Calculated properties

DFT-HSE06 gives a (100)-oriented intermetallic Hf2IrCo2 surface in P4/mbm (9.9 Å thick film) (remark: doubtful: it includes the strain energy of another functional's geometry) a surface energy of 0.69 J/m².
DFT-HSE06 predicts that the (11-20) surface of Sc2In2S in R-3m (8.7 Å film) (remark: doubtful: it includes the strain energy of another functional's geometry) has a surface energy of 0.92 J/m².
r2SCAN+D3(BJ) predicts that a (110) slab of RuRhAlSi (ruthenium rhodium aluminum silicide) in F-43m (10.4 Å thick film) has a surface energy of 2.12 J/m².
MACE-MPA-0 (machine-learned potential) predicts that the (110) surface of MnCo5Ga4 in P4/mmm (4.0 Å film) has a surface energy of 1.60 J/m².
DFT-HSE06 gives a (010) slab of Ru2Si (ruthenium silicide) in Pnma (4.0 Å thick film) (remark: doubtful: it includes the strain energy of another functional's geometry) a surface energy of 2.47 J/m².
r2SCAN+rVV10 gives a (11-20) slab of TaFeB4 (tantalum iron boride) in P6/mmm (9.3 Å thick film) (remark: doubtful: it includes the strain energy of another functional's geometry) a surface energy of 3.10 J/m².
BEEF-vdW predicts that the (11-20) surface of AlB3N4 in R3m (5.4 Å film) (remark: doubtful: it includes the strain energy of another functional's geometry) has a surface energy of 0.41 J/m².
DFT-PBEsol predicts that a (100)-oriented perovskite YGaO3 surface (11.1 Å thick film) has a surface energy of 1.33 J/m².
DFT-PBEsol predicts that a (11-20)-oriented intermetallic PtCuAl surface in P-3m1 (6.4 Å thick film) has a surface energy of 1.56 J/m².
PET-OMat-S (machine-learned potential) gives a (001) slab of SrNi4P2 (strontium nickel phosphide) in P42/mnm (5.2 Å thick film) a surface energy of 1.23 J/m².
PET-OMat-S (machine-learned potential) predicts that a (110)-oriented intermetallic Ti2TaNb8 surface in C2/m (8.6 Å thick film) has a surface energy of 2.08 J/m².
PET-OMAD-S (machine-learned potential) gives a (11-20) slab of BaZn2Sb2 (barium zinc antimonide) in P-3m1 (9.1 Å thick film) a surface energy of 0.42 J/m².
r2SCAN+rVV10 predicts that a (001) slab of Zr3Al2O (zirconium aluminum oxide) in P4132 (5.5 Å thick film) has a surface energy of 2.11 J/m².
r2SCAN+SOC gives the (100) surface of LuAg4 in I4/m (9.9 Å film) (remark: doubtful: it includes the strain energy of another functional's geometry) a surface energy of 1.37 J/m².
mBEEF gives a (110)-oriented intermetallic TiMnIrZn surface in F-43m (8.5 Å thick film) (remark: doubtful: it includes the strain energy of another functional's geometry) a surface energy of 1.77 J/m².
DFT-r2SCAN predicts that a (10-10)-oriented intermetallic Sr2PtIn6 surface in P-3m1 (11.2 Å thick film) has a surface energy of 0.51 J/m².
PET-OMat-S (machine-learned potential) gives a (100)-oriented intermetallic Zr4RhGa surface in I422 (9.9 Å thick film) a surface energy of 1.67 J/m².
DFT-r2SCAN predicts that the (110) surface of Y3NbRu4 in P4/mmm (9.3 Å film) has a surface energy of 1.75 J/m².
HISS+SOC gives a (100) slab of BaSrSi (barium strontium silicide) in Pnma (8.4 Å thick film) (remark: doubtful: it includes the strain energy of another functional's geometry) a surface energy of 0.52 J/m².
DFT (LDA) gives a (010) slab of Ti2NiAs (titanium nickel arsenide) in P21/m (7.1 Å thick film) (remark: doubtful: it includes the strain energy of another functional's geometry) a surface energy of 2.18 J/m².
rigid-ion Morse (force field) predicts that the (110) surface of SrCaO2 in P4/mmm (17.4 Å film) has a surface energy of 0.61 J/m².
r2SCAN+rVV10 gives a (10-10)-oriented intermetallic W2Co3Ni3 surface in R32 (9.7 Å thick film) (remark: doubtful: it includes the strain energy of another functional's geometry) a surface energy of 3.31 J/m².
DFT-r2SCAN gives the (10-10) surface of Hf2VN3 in P-3m1 (10.8 Å film) (remark: doubtful) a surface energy of 2.47 J/m².
mBEEF gives a (10-10) slab of Rb2AuCl (rubidium gold chloride) in R-3m (6.8 Å thick film) (remark: doubtful: it includes the strain energy of another functional's geometry) a surface energy of 0.31 J/m².